Calculated properties

formula  space group  case  method  remark  result
zinc blende aluminum antimonide  -  hydrogen interstitial, charge +1, no free-carrier scattering, 1e20 defects/cm³  r2SCAN + T-matrix and Boltzmann transport  this method missed its lab check on dopants that give free carriers; the defect's scattering is probably a little low; rough, as an atom is too loosely held to be harmonic  lattice thermal conductivity at 200 K 54.1 W/(m K); lattice thermal conductivity at 400 K 29.5 W/(m K); lattice thermal conductivity at 600 K 19.7 W/(m K)
antipolar Pbca ZrO2 co-doped with 6.25% V on the cation sublattice and 3.12% N on the anion sublattice  -  stress-free, one quasi-random Zr30V2O62N2 cell  r2SCAN  not checked against measurements  energy relative to the polar Pca21 phase 6.0 meV per formula unit
C2H5 adsorbed on Ru(0001) precovered with 3.1 Me-amd per nm²  -  1.59 nm² cell, Me-amd: N,N'-dimethylacetamidinate  optB88-vdW//rev-vdW-DF2  the same calculation in rev-vdW-DF2 missed its lab check on clean surfaces  formation energy (against CH4(g) and H2(g)) 1.36 eV
ScAl  Pm-3m  Fe migration by the vacancy mechanism, on Sc's site, paired with a vacancy of Sc, rich limits set by the pure elements or spontaneous vacancies, ignoring other compounds  RPBE on r2SCAN geometries  the same calculation in r2SCAN missed its lab check; may not be converged with the cell's size; diffusion in real samples may be far faster  activation energy of diffusion with equilibrium vacancies (Sc-rich) 2.11 eV; activation energy of diffusion with equilibrium vacancies (Al-rich) 1.24 eV
amorphous Ga-Zn oxide (Ga:Zn = 1:5)  -  O atom (bonded to 2 Ga and 1 Zn at 1.84 to 1.95 Å), defect-free, quenched sample 5  LAK on r2SCAN geometries  such values missed their lab check; a learned potential made the glass  quadrupole coupling C_Q of ¹⁷O 3.78 MHz
amorphous In-Ga-Zn oxide (In:Ga:Zn = 3:2:1)  -  In atom (with a share of the trapped electrons; neighbours O at 2.10, 2.16 and 2.29 Å; nearest metal In at 2.99 Å; 2.49 Å from the defect) at interstitial H (charge -1; as a hydroxyl; nearest metals In at 2.5 Å, In at 2.6 Å, Ga at 2.6 Å, In at 2.6 Å and In at 2.8 Å)  LAK on r2SCAN geometries  such values missed their lab check, which had only other elements; a learned potential made the glass; it may ionize in a larger cell; metals trap two of the electrons, and in HSE06 such forms are almost never as stable as charge +1  quadrupole coupling C_Q of ¹¹⁵In 330 MHz; field-gradient asymmetry η 0.51
As vacancy near the Al2O3/Ga-terminated GaAs(001) interface  -  4.7 Å into the GaAs from interface 1, the upper cation-terminated (001) face of GaAs against Al2O3, at a site bonded to 4 Ga  TASK  one site in one model; one charge is only metastable; the same calculation in HSE06 missed its lab check  transition level above valence band of GaAs (+2/+1) -0.65 eV
oxygen vacancy in 10:1:1 amorphous In-Ga-Zn oxide (In:Ga:Zn cation ratio)  -  mean over sites  HISS  a learned potential made the glass; not checked against measurements; leaves out sites that trap nothing, so probably too deep for the whole film; some of its traps are shallow in r2SCAN, and may ionise in a larger cell  transition level below conduction band (+2/0) -0.33 eV
bixbyite In2O3  Ia-3  Ir on In's site, charge +1, spin 1/2, on the In site with 6 O at a mean 2.18 Å, about Ci symmetry, nucleus: In with 6 O at 2.11 to 2.29 Å, 3.35 Å from the atom with the most spin, mean of 2 alike  PBEsol on HSE06 geometries  -  net spin on the atom (in its Voronoi cell) 0.015 electrons
a-In-Ga-O (cation ratio In:Ga = 2:1)  -  O atom (bonded to 2 In and 1 Ga; 3.76 Å from the defect) at interstitial H (charge -1; as H on metal; nearest metals In at 1.8 Å, In at 1.8 Å, Ga at 3.0 Å, Ga at 3.1 Å and In at 3.3 Å)  HSE06 on r2SCAN geometries  such values missed their lab check; a learned potential made the glass; usually not the lowest form at this charge  quadrupole coupling C_Q of ¹⁷O 3.12 MHz
trigonal ditantalum nitride  P-3m1, no. 164  substrate-free layer, 0.7 nm thick, parallel to the (01-11) plane, 9 atomic layers, both faces Ta-terminated and cut 0.18 Å above the next N layer, 300 K, current along [11-2-3]  r2SCAN  not checked against measurements  ballistic conductance per width 4.57 G₀/nm; ballistic conductance per cross-sectional area 0.505 ×10¹⁵ S/m²; ratio to the bulk's ballistic conductance per area 0.582; ratio to the bulk's conductivity (at the same constant relaxation time) 0.368
sapphire (alumina)  -  lanthanum substitutional on aluminum adjacent to interstitial oxygen, charge -1, spin 1/2, about C1 symmetry, nucleus: O with 3 Al at 1.79 to 1.86 Å and 1 La at 2.55 Å, 2.13 Å from the atom with the most spin  PBEsol on HSE06 geometries  this charge is never the stable one  isotropic ¹⁷O hyperfine coupling a -22.8 MHz; axial ¹⁷O hyperfine coupling b (A∥ = a + 2b) -11.7 MHz; quadrupole coupling eQVzz/h of ¹⁷O 2.48 MHz; net spin on the atom (in its Voronoi cell) 0.067 electrons
diamond-cubic germanium  -  manganese interstitial, at the measured lattice, charge +2, spin 5/2, about Td symmetry, nucleus: Ge with 4 Ge at 2.45 to 2.53 Å and 1 Mn at 2.88 Å, 2.88 Å from the atom with the most spin, mean of 6 alike  r2SCAN on HSE06 geometries  the isotropic part lacks core polarization  isotropic ⁷³Ge hyperfine coupling a -2.66 MHz; axial ⁷³Ge hyperfine coupling b (A∥ = a + 2b) -0.51 MHz
HI on Si-terminated tetragonal WSi2(112) with 6.4 preadsorbed I atoms per nm²  -  1.24 nm² cell  optB88-vdW//rev-vdW-DF2  the same calculation in rev-vdW-DF2 missed its lab check on clean surfaces; the surface itself rearranges  adsorption energy (negative if bound) -0.34 eV
MoSSe homobilayer stacked AbA AbA, atomic sequence Se-Mo-S-S-Mo-Se from the bottom  -  at +2% biaxial strain, sites lettered from the bottom, anions in capitals  rev-vdW-DF2  not checked against measurements; sensitive to the choice of valence shells  energy relative to AbA BcB stacking 84.35 meV per unit cell; interlayer spacing between the facing atomic planes 3.617 Å
clean Si(001)-2×1, with its top layer of P  -  neutral In atom on Si's site, 2.36 nm² cell  RPBE//r2SCAN+rVV10  r2SCAN+rVV10 missed its lab check; includes a rearrangement of the surface  segregation energy from the ninth atomic layer to the third atomic layer (under a dimer row) (negative if favourable) 0.27 eV
a-In-Zn-O (cation ratio In:Zn = 1:3)  -  O atom (of a hydroxyl; neighbours Zn at 2.03 Å (which has 5 O), Zn at 2.19 Å (3 O), Zn at 2.19 Å (5 O); H at 0.977 Å; 0.98 Å from the defect) at interstitial H (charge -1; as a hydroxyl; nearest metals Zn at 2.5 Å, Zn at 2.6 Å, Zn at 2.7 Å, Zn at 2.7 Å and Zn at 2.8 Å)  r2SCAN ΔSCF  a learned potential made the glass; it may ionize in a larger cell; metals trap two of the electrons, and in HSE06 such forms are almost never as stable as charge +1; includes a lasting rearrangement of the glass; without the cell's charged background, about 0.2 eV higher per unit of positive charge  core-level O 1s binding-energy shift (relative to its element's mean in the defect-free film) 1.01 eV
zero-bias junction of FE Hf0.5Zr0.5O2(001) (Pca2_1) with Ti-terminated TiN(111) on both sides  -  8 cation planes thick, ordered alloy, rock-salt TiN strained to fit the film, abrupt single-domain model, polarization counted from cubic fluorite, with Pt in place of the metal of the electrode's first plane at its top interface, polarized toward the top interface, at the interface that the polarization points away from  r2SCAN+rVV10  not checked against measurements; an electrode reconstructed  distance from the film's outermost cations to the electrode's first plane 2.82 Å; buckling of the electrode's first plane 0.15 Å; Bader charge of the nearer half of the electrode 7.10 e/nm²; mean Bader charge of the film's outermost O -1.40 e; greatest height of the film's O beyond its outermost cations 1.73 Å
amorphous InGaZnO4 with 6.9 OH/nm²  -  band of the In-O stretch of OH bonded to Hf and In (one mode per cell) at the reacting site after the step O-HfCl3* + H2O → O-HfCl2(OH)* + HCl (earlier: HfCl4 binds at O-H and loses Cl as HCl), 1.2 nm² cell  rev-vdW-DF2  not checked against measurements; one small patch, and a learned potential made the glass; other bonds also changed, which the equation doesn't show; the product may have lower forms  infrared intensity (per cell, field normal to the surface) 13 km/mol
reaction MoH2Cp2(g) + 2 SiH4(g) → MoSi2(s) + CpH(g) + 5/2 C2H2(g) + 9/2 H2(g)  -  -  ωB97M-V with measured sublimation enthalpies and rev-vdW-DF2's formation energy of the solid  this method missed its lab check  reaction enthalpy at 298 K 2.66 eV
aqueous-phase deprotonation step [Cr(C6H5O7)(H2O)3] → [Cr(C6H5O7)(OH)(H2O)2]⁻ + H⁺  -  ligand, in any protonation state: citrate  ωB97M-V/SMD//B3LYP-D4 with 12 explicit outer waters  this method missed its lab check; the method's mean absolute error on like measurements is 1.6 log units  pKa at 25 °C 6.8; standard Gibbs energy of reaction at 25 °C 38.7 kJ/mol
interstitial O in amorphous In-Ga-Zn oxide (In:Ga:Zn = 3:1:1)  -  at a site where it rests at charge 0 as a peroxide ion, with O bonded to Zn at 1.99 Å, In at 2.18 Å, and O bonded to In at 2.15 Å, In at 2.24 Å, In at 2.64 Å, Fermi level at the conduction band minimum, against ½O2  DD-PBE0  a learned potential made the glass; not checked against measurements, and a related check on crystals missed; one site in one model  formation energy (charge 0) 0.60 eV
reaction Al(CH3CH(CH2)CH3)3* → Al(CH3CH(CH2)CH3)2* + CH3CH(CH2)CH3* on Al-terminated θ-CuAl2(001) precovered with 1.6 dmap per nm²  -  1.83 nm² cell, dmap: 1-dimethylamino-2-propoxide  r2SCAN+rVV10//rev-vdW-DF2  the same calculation in rev-vdW-DF2 missed its lab check on clean surfaces' barriers; the layer rearranges into a higher form than its reference, and a lower one may exist; an adsorbed state may be short-lived; it may split as it lands; the surface itself rearranges  activation barrier from the adsorbed reactant 0.37 eV
the gas-phase ligand exchange WBr5 + AlI3 → WBr4I + AlBrI2  -  -  CCSD(T)//ωB97X-D3(BJ)  not checked against measurements; strong spin-orbit coupling is left out  reaction enthalpy at 298 K -11.9 kJ/mol
the reaction Rh(hfac)(CO)2* + O* → Rh(CF3C(O)CC(CF3)O)(CO)2* + OH* on Rh(211) precovered with 5.6 O per nm²  -  1.78 nm² cell, hfac: hexafluoroacetylacetonate  harmonic transition-state theory on r2SCAN+rVV10//rev-vdW-DF2  the same calculation in rev-vdW-DF2 missed its lab check on clean surfaces' barriers; the layer rearranges into a higher form than its reference, and a lower one may exist; the slab's lower magnetic state isn't used; may be too fast, as any rise to the separated fragments isn't counted  log10 of the forward rate constant in s⁻¹ (200 °C, per site at unit coverages) -5.5; log10 of the forward rate constant in s⁻¹ (300 °C, per site at unit coverages) -2.2; log10 of the forward rate constant in s⁻¹ (400 °C, per site at unit coverages) 0.1
tellurium-I  -  palladium interstitial  DD-RSH-CAM  -  distance from the Pd atom to its nearest neighbour, Te (charge 0) 2.68 Å
bond scission in adsorbed SiH2Cl yielding SiHCl* + H* on the Si/Ti-terminated (131) plane of the C54 polymorph of TiSi2 (Miller indices for a < b < c)  -  -  r2SCAN+rVV10//rev-vdW-DF2  the same calculation in rev-vdW-DF2 missed its lab check  activation barrier from the adsorbed reactant 0.39 eV
unpassivated Cu(111) surface  -  reaction N2H4 → NH2* + NH2* (dissociative adsorption), 0.88 nm² cell  RPBE//r2SCAN+rVV10  not checked against measurements  adsorption energy before reaction (negative if bound) 0.05 eV; reaction energy (from the separated reactants to the product) -0.73 eV
fluorinated monoclinic HfO2(-111) with 18.3 × 10¹⁴ F atoms/cm²  -  one impact of a neutral 50 eV Ne atom, incident along the normal, on a line that passes 1.14 Å from F 1.0 Å above the top and 1.30 Å from Hf 0.5 Å below the top, slab at 0 K  r2SCAN molecular dynamics  one trajectory, not a mean  greatest depth of the Ne (below the host's highest atom, negative above it) 2.74 Å; closest approach of the projectile to any F atom 1.38 Å; closest approach of the projectile to any Hf atom 1.74 Å; closest approach of the projectile to any O atom 1.29 Å; greatest recoil energy of any of the slab's O atoms 18.34 eV; greatest recoil energy of any of the slab's Hf atoms 1.14 eV
zinc blende gallium phosphide  F-43m, no. 216  cadmium substitutional on gallium adjacent to the hydrogen interstitial, charge -1, spin 1/2, about C3v symmetry, nucleus: Ga with 4 P at 2.33 to 2.37 Å, 7.75 Å from the atom with the most spin, mean of 3 alike  PBEsol on HSE06 geometries  this charge is never the stable one; the isotropic part lacks core polarization  isotropic ⁶⁹Ga hyperfine coupling a 45.1 MHz; axial ⁶⁹Ga hyperfine coupling b (A∥ = a + 2b) 1.50 MHz
bare RuAl(110)  -  ordered monolayer of the thiol C4H10S (R-SH → RS* + ½ H2, R = butyl), 5.32 molecules per nm², 2 per cell  rev-vdW-DF2  this kind of calculation missed its lab check; r2SCAN+rVV10's magnetism here may be an artefact; such changes were mostly too negative  change in work function on coating -1.42 eV
zinc-blende GaSb  F-43m  interstitial H, charge +1, atom: Ga with 1 H at 1.81 Å and 3 Sb at 2.62 Å, 1.8 Å from the defect  r2SCAN ΔSCF  such values missed their lab check, which had only other elements; one k-point can split like atoms by about 0.3 eV; less sure, as charge may have moved towards the hole  core-level Ga 2p binding-energy shift (relative to the perfect crystal) 0.58 eV; final-state (screening) part of the Ga 2p shift (relative to the perfect crystal) 0.00 eV